Simulation summary

Formula & Case & Functional & Remark & Highest occupied state relative to that of the polar Pca2_1 film (anion alignment) [eV] & ΔE_CBM vs polar Pca21 film (anion alignment) [eV] \\
\hline
antipolar o-HfO₂ (Pbca) with 3.12% anion-site N doping compensated by V_O on 1.56% of O sites & epitaxially matched to polar-phase (111) at 0% in-plane biaxial strain, oriented to minimize its own energy, Hf₃₂O₆₁N₂ cell & HSE06 on r2SCAN+rVV10 geometries & not checked against measurements & 0.04 & -0.01 \\
Sc-doped, O-deficient tetragonal HfO₂ (P42/nmc) with Sc on 6.25% of cation sites and compensating vacancies on 1.56% of O sites & film constrained in plane to the (001) net of the polar phase, biaxially strained by -2%, own lowest-energy orientation, alloy modeled by one Hf₃₀Sc₂O₆₃ SQS & HSE06 on r2SCAN+rVV10 geometries & not checked against measurements & -0.10 & 0.69 \\
antipolar orthorhombic Pbca ZrO₂ & lattice-matched to the polar phase's (101) plane under +2% biaxial strain, in its own preferred orientation by energy & HSE06 on r2SCAN+rVV10 geometries & not checked against measurements & -0.12 & -0.26 \\
Y-doped, O-deficient tetragonal HfO₂ (P42/nmc) with Y on 12.5% of cation sites and compensating vacancies on 3.12% of O sites & film constrained in plane to the (111) net of the polar phase, biaxially strained by +2%, own lowest-energy orientation, alloy modeled by one Hf₂₈Y₄O₆₂ SQS & HSE06 on r2SCAN+rVV10 geometries & not checked against measurements; the tetragonal cell is distorted, and is tetragonal only on average & 0.03 & 0.50 \\
Nd-doped, O-deficient tetragonal HfO₂ (P42/nmc) with Nd on 6.25% of cation sites and compensating vacancies on 1.56% of O sites & film constrained in plane to the (001) net of the polar phase, biaxially strained by 0%, own lowest-energy orientation, alloy modeled by one Hf₃₀Nd₂O₆₃ SQS & HSE06 on r2SCAN+rVV10 geometries & not checked against measurements; the tetragonal cell is distorted, and is tetragonal only on average; 4f levels left out & 0.05 & 0.74 \\
Y-doped, O-deficient tetragonal HfO₂ (P42/nmc) with Y on 6.25% of cation sites and compensating vacancies on 1.56% of O sites & film constrained in plane to the (111) net of the polar phase, biaxially strained by -2%, own lowest-energy orientation, alloy modeled by one Hf₃₀Y₂O₆₃ SQS & HSE06 on r2SCAN+rVV10 geometries & not checked against measurements; the tetragonal cell is distorted, and is tetragonal only on average & -0.09 & 1.03 \\
Pca2₁ Hf₀.₅Zr₀.₅O₂ with 12.5% Gd on cation sites, compensated by vacancies on 3.12% of O sites & film constrained in plane to the (001) net of the polar phase, biaxially strained by +2%, own lowest-energy orientation, alloy modeled by one Hf₁₄Zr₁₄Gd₄O₆₂ SQS & HSE06 on r2SCAN+rVV10 geometries & not checked against measurements; 4f levels left out & -0.02 & 0.04 \\
Hf₀.₅Zr₀.₅O₂ in the monoclinic P21/c phase & film constrained in plane to the (101) net of the polar phase, biaxially strained by -3%, own lowest-energy orientation, alloy modeled by one Hf₁₆Zr₁₆O₆₄ SQS & HSE06 on r2SCAN+rVV10 geometries & not checked against measurements; the monoclinic phase is strongly distorted & -0.06 & 0.07 \\
antipolar orthorhombic Pbca HfO₂ with an indium cation fraction of 6.25% and a compensating oxygen-vacancy concentration of 1.56% of O sites & film constrained in plane to the (001) net of the polar phase, biaxially strained by 0%, own lowest-energy orientation, alloy modeled by one Hf₃₀In₂O₆₃ SQS & HSE06 on r2SCAN+rVV10 geometries & not checked against measurements & -0.11 & 0.11 \\
antipolar orthorhombic (Pbca) HfO₂ co-doped with 6.25 cat.% Y and 6.25 cat.% Nb & film constrained in plane to the (001) net of the polar phase, biaxially strained by 0%, own lowest-energy orientation, alloy modeled by one Hf₂₈Y₂Nb₂O₆₄ SQS & HSE06 on r2SCAN+rVV10 geometries & not checked against measurements & -0.12 & -0.07 \\
tetragonal (P42/nmc) Hf0.5Zr0.5O2 with Ga on 12.5% of the cation sites and compensating vacancies on 3.12% of the O sites & clamped to the polar phase's (111) plane at +2% biaxial strain, in its own lowest orientation, one quasi-random Hf14Zr14Ga4O62 cell & HSE06 on r2SCAN+rVV10 geometries & not checked against measurements; the polar phase is strongly distorted; the tetragonal cell is distorted, and is tetragonal only on average & -0.03 & 0.31 \\
antipolar orthorhombic Pbca ZrO₂ with a zinc cation fraction of 3.12% and a compensating oxygen-vacancy concentration of 1.56% of O sites & film constrained in plane to the (111) net of the polar phase, biaxially strained by -2%, own lowest-energy orientation, alloy modeled by one Zr₃₁ZnO₆₃ SQS & HSE06 on r2SCAN+rVV10 geometries & not checked against measurements & -0.12 & -0.02 \\
Ca-doped, O-deficient tetragonal Hf₀.₅Zr₀.₅O₂ (P42/nmc) with Ca on 6.25% of cation sites and compensating vacancies on 3.12% of O sites & film constrained in plane to the (111) net of the polar phase, biaxially strained by 0%, own lowest-energy orientation, alloy modeled by one Hf₁₅Zr₁₅Ca₂O₆₂ SQS & HSE06 on r2SCAN+rVV10 geometries & not checked against measurements; the tetragonal cell is distorted, and is tetragonal only on average & -0.01 & 0.49 \\
antipolar orthorhombic (Pbca) Hf0.5Zr0.5O2 with N on 3.12% of the anion sites and compensating vacancies on 1.56% of the O sites & clamped to the polar phase's (001) plane at 0% biaxial strain, in its own lowest orientation, one quasi-random Hf16Zr16O61N2 cell & HSE06 on r2SCAN+rVV10 geometries & not checked against measurements & 0.04 & 0.03 \\
antipolar orthorhombic (Pbca) HfO2 with La on 6.25% of the cation sites and Ta on 6.25% of the cation sites & clamped to the polar phase's (001) plane at -2% biaxial strain, in its own lowest orientation, one quasi-random Hf28La2Ta2O64 cell & HSE06 on r2SCAN+rVV10 geometries & not checked against measurements & -0.06 & -0.19 \\